| formula | symmetry | functional | remark | enthalpy of mixing ΔH_mix from the Pm-3m end members Y3AlC and Ti3AlC [meV atom⁻¹] |
|---|---|---|---|---|
| Y2TiAlC | P4/mmm, tetragonal | r2SCAN meta-GGA | doubtful: the cell and its end members may not have kept one structure | 105.7 |